otherwise bare IrO₂(110) slab with adsorbed ethanethiol, non-dissociative adsorption, θ = 0.83 nm⁻² by rev-vdW-DF2 (remark: the thin slab distorts; at best metastable, as a reacted form is lower in r2SCAN+rVV10) → shortest bond from adsorbate S to surface Ir 2.32 Å